Computed values

| Formula | System | Method | Remark | Mean effective coordination number of Ca | Mean bond length of Ca [Å] | Mean Bader charge of Ca [e] | Shortest distance from Ca to O vacancy [Å] | Mean change in the bond vectors far from the dopants [Å] |
|---|---|---|---|---|---|---|---|---|
| free-standing (101) slab of tetragonal (P42/nmc) ZrO2 with 6 cation layers | planes indexed in a 3.6 × 3.6 × 5.2 Å lattice, bare surfaces, 1 calcium replacing zirconium and 1 oxygen vacancy per 45 Å² cell, dopants in the middle of the film | r²SCAN+rVV10 | not checked against measurements; the doped film is only metastable | 7.7 | 2.392 | 1.60 | 4.11 | 0.14 |
| free-standing (001) slab of monoclinic (P21/c) Hf0.5Zr0.5O2 with 6 cation layers | Hf and Zr in alternate planes, 2×1 cell, bare, doped with 1 Ca for Hf and 1 O vacancy per 53 Å² cell, dopants in the outermost cation layer at the face with the lower vacuum level before doping | r²SCAN+rVV10 | not checked against measurements | 4.0 | 2.290 | 1.60 | 2.88 | 0.02 |